CsPb2ReO6 (P21/m) by r2SCAN → V/N 23 Å^3/atom
FeLaPbBaO6 (Pc, #7) by r2SCAN+U → ΔE_f -2.4 eV atom⁻¹
SiI2F2 (P21/m, #11) by r2SCAN+D4 → theoretical electronic band gap 4.1 eV
NaIrO3 (R-3) by r2SCAN+rVV10 → total magnetic moment per atom 0.0 μ_B/atom
Ni3GdB (Pm-3m, #221) by r2SCAN → ΔE_f -0.3 eV atom⁻¹
NiK2Cl6 (P63mc, #186) by r2SCAN+rVV10 → ΔE_f -1.5 eV atom⁻¹
FeLi2O3 (C2/m, #12) by r2SCAN+U → calculated density 3.91 g/cc, energy above the lowest-energy combination of other phases 36 meV per atom, electronic DOS g(E_F) 0.10 per eV per atom
SiBrF3 (Aem2, #39) by rev-vdW-DF2 → ΔE_f -2.6 eV atom⁻¹
Be3O(CN2)2 (P3m1) by r2SCAN → calculated density 2.43 g/cc, cohesive energy 5.80 eV atom⁻¹
La2SbI2 (R-3m) by r2SCAN+D3 → V/N 39 Å^3/atom
MgY3H4 (P4/mmm, #123) by PBE → calculated density 3.88 g/cc, energy above the lowest-energy combination of other phases 18 meV per atom, cohesive energy 3.43 eV atom⁻¹, electronic DOS g(E_F) 0.42 per eV per atom
LiSiON (R3m, #160) by HSE06 → total magnetic moment per atom 0.0 μ_B/atom